Task: estimate the DFT (r2SCAN) result for GaPd4Pt3 [C2/m, #12].
Answer: Ga 4p PDOS per atom integrated over occupied states 2.1 and occupied Ga 4p band center relative to the Fermi level -4.94 eV